| Formula | Case | Functional | Remark | Charge state with minimum formation energy at the Al<sub>0.25</sub>Ga<sub>0.75</sub>N VBM [e] | Thermodynamically stable charge state at E<sub>F</sub> = E<sub>CBM</sub> in Al<sub>0.25</sub>Ga<sub>0.75</sub>N [e] |
|---|---|---|---|---|---|
| an N dangling bond (backed by two Si and one Ga) with added F near the interface of Si3N4 on the polar faces of Al0.25Ga0.75N | 1.1 Å into the amorphous Si3N4 from interface 1, the metal face, (0001), of Al0.25Ga0.75N against Si3N4 | HSE | one site in one model; shallow levels aren't counted; a lower structure may be missing; the passivant also bonds to other atoms; the passivant doesn't stay bonded at the defect; the defect moves or rebonds away from this site; a nearby site is lower; a lower state of another sort isn't counted; the carrier is trapped on other atoms nearby | 2 | -2 |